DFT results

r2SCAN run on InGaZnO4 in a low-density amorphous state at 5.24 g/cm³, Ga atom (bonded to 4 O; 2.96 Å from the defect) at an O vacancy holding one H (charge +1; as H on metal; the missing O was bonded to 2 In and 1 Ga; nearest metals In at 2.0 Å, Ga at 2.0 Å, In at 2.1 Å, Ga at 3.0 Å and In at 3.5 Å) (remark: such values missed their lab check; a learned potential made the glass) finished: quadrupole coupling C_Q of ⁷¹Ga = 15.7 MHz, field-gradient asymmetry η = 0.22